[r²SCAN+rVV10] PdAu2SiSe4 (Ibam): calculated band gap = 0.84 eV
[r²SCAN+U] TiTaO4 (P2_1/c, no. 14), temperature: 300: share of the heat-carrying phonons' scattering that is by four-phonon collisions at 300 K by the Boltzmann equation in r2SCAN+U = 9.2 %, free path beyond which half of the heat is carried at 300 K by the Boltzmann equation in r2SCAN+U = 21.1 nm
[evGW0 from r²SCAN] In4S3 (Pnnm, no. 58): least direct gap by evGW0 = 1.40 eV
[r²SCAN] Ca3Ta2N4 (P-3m1, no. 164): redness a* less yellowness b* = -9.0
[r²SCAN] Sn5Sb6 (Cmmm, no. 65): spin polarisation of the current, negative for the minority spin = 0.00 %, lowest plasma frequency of any direction = 6.86 eV, highest plasma frequency of any direction = 9.17 eV, resistivity times mean free path = 10.0 10⁻¹⁶ Ω m², resistivity times mean free path, along the best axis = 7.8 10⁻¹⁶ Ω m², resistivity times mean free path, along the worst axis = 12.3 10⁻¹⁶ Ω m²
[r²SCAN+rVV10] MoTe3O9 (P2_1, no. 4): density = 5.52 g/cm³, energy above competing phases = 46 meV/atom, cohesive energy = 4.37 eV/atom
[r²SCAN] Lu5CN4 (I4/mmm, no. 139): root-mean-square Fermi velocity = 4.26 10⁵ m/s, plasma frequency along a = 3.40 eV, plasma frequency along b = 3.40 eV, plasma frequency along c = 2.83 eV
[r²SCAN, of the electrons alone, at long wavelengths] La2MgO4 (P42/ncm): birefringence = 0.085, refractive index = 2.109
[r²SCAN+U] Bi2Mn2O7 (110) (Fd-3m, no. 227): ionization energy = 5.75 eV
[Boltzmann equation in the hybrid HSE06] MnGeO4 (Cmmm, no. 65), temperature: 300 (remark: without scattering by spins): mean lattice thermal conductivity in HSE06 at 300 K = 47.4 W/(m K), lattice thermal conductivity in its worst direction at 300 K by the Boltzmann equation in HSE06 = 32.84 W/(m K), ratio of the best direction's lattice thermal conductivity to the worst's at 300 K by the Boltzmann equation in HSE06 = 2.08
[r²SCAN+rVV10] HgCdGa (I4mm, no. 107): density = 9.92 g/cm³, energy above competing phases = 114 meV/atom, cohesive energy = 1.59 eV/atom, states at Fermi level = 0.37 per eV per atom
[r²SCAN] TaMnRu2 (Fm-3m, no. 225): largest atomic moment = 3.83 μB, magnetisation = 0.00 T, size of the spin polarisation at Fermi level = 0.00 %, lead of parallel spins over the best other order = -9 meV per magnetic atom
[r²SCAN+U] Y2Cu2O5 (Pnma, no. 62): calculated least direct gap = 1.32 eV, calculated band gap with spin-orbit coupling = 1.24 eV
[r²SCAN+U] MgNi4O8 (R-3m): density = 4.76 g/cm³, energy above competing phases = 55 meV/atom
[HSE06] Be4VS5 (P3m1, no. 156): calculated least direct gap = 2.49 eV
[HSE06] Gd2W3O12 (gadolinium tungstate) (P2_13, no. 198): formation energy = -2.67 eV per atom; vs experiment: Gd2W3O12 (C2/c): formation enthalpy = -4607 kJ/mol (298 K)
[HSE06] SbTeI (antimony telluride iodide) (Pnma, no. 62), carriers: electrons: electron mass in HSE06, in the lightest direction = 0.24 mₑ, electron mass in HSE06, in the heaviest direction = 0.95 mₑ, assured density-of-states mass of the electrons in HSE06 = 0.70 mₑ, complexity factor of the electrons in HSE06 = 4.3, assured complexity factor of the electrons in HSE06 = 1.4, least vertical distance from the electrons' band to the next, near its edge, in HSE06 = 0.00 eV
[Boltzmann equation in PET-MAD, on a structure that the potential relaxed and DFT didn't] Y3SbO3 (C2/c, no. 15), temperature: 300: share of the lattice thermal conductivity that is tunnelling between modes at 300 K by the Boltzmann equation in a learned potential = 14.26 %, share of the heat-carrying phonons' scattering that is by four-phonon collisions at 300 K by the Boltzmann equation in a learned potential = 7.8 %, free path beyond which half of the heat is carried at 300 K by the Boltzmann equation in a learned potential = 11.3 nm, lattice thermal conductivity along a at 300 K by the Boltzmann equation in a learned potential = 1.65 W/(m K), lattice thermal conductivity along b at 300 K by the Boltzmann equation in a learned potential = 3.54 W/(m K), lattice thermal conductivity along c at 300 K by the Boltzmann equation in a learned potential = 4.31 W/(m K)
[r²SCAN] Zn2NF (zinc nitride fluoride) (Pna2_1, no. 33): formation energy = -1.01 eV per atom
[r²SCAN] YBiO4 (P2/c, no. 13): lattice thermal conductivity in its best direction at 300 K by the Boltzmann equation in r2SCAN = 4.36 W/(m K)
[r²SCAN+rVV10] Au2SbAsTe2 (110) (P2_1/c, no. 14): ionization energy = 4.92 eV
[r²SCAN+rVV10] GeSiH3 (001) (C2/m, no. 12): surface energy = 0.10 J/m²
[r²SCANh] ZnTi2MoO8 (P2/c, no. 13): calculated least direct gap = 3.64 eV, density = 5.09 g/cm³
[isotropic Eliashberg theory in PBEsol] Zr2Ta3C4O (R-3m, no. 166): superconducting temperature by isotropic Eliashberg theory = 11.6 K
[r²SCAN] LuGaO3 (R-3c): calculated least direct gap = 3.33 eV
[r²SCAN+U with the gap of HSE06, with independent particles] HfTiVO6 (P4_2nm, no. 102): film's extinction coefficient k at 193 nm = 1.25, film's refractive index n at 193 nm = 2.13
[r²SCANh] Mg2ZnP2 (P3m1): calculated least direct gap = 2.38 eV, density = 3.20 g/cm³, energy above competing phases = 16 meV/atom
[r²SCAN] Nd2CoGe2 (C2/m, no. 12): shear modulus = 47 GPa, Young's modulus = 115 GPa
[r²SCAN+U] MgMnO2 (R-3m, no. 166): largest atomic moment = 4.24 μB, magnetisation = 0.00 T, lead of parallel spins over the best other order = -43 meV per magnetic atom
[r²SCAN] TiTaRe2 (R-3m), (10-11) surface: work function = 3.85 eV
[r²SCAN] NaSc2B2O2 (R-3m, no. 166): magnetic moment = 0.00 μB per atom
[r²SCAN+U with independent particles and r²SCAN+U's gap] FeMoO3 (R32, no. 155): spread of the onset of absorption between polarisations = 0.01 eV, electronic permittivity by independent particles = 6.70, absorption coefficient at 589 nm = 9.91 per μm, limiting solar efficiency of a film 30 nm thick = 11.9 %